ordered Cd0.25Zn0.75S0.75Se0.25 in P3m1 by PET-OMat-S (machine-learned potential) -> formation energy -0.73 eV/atom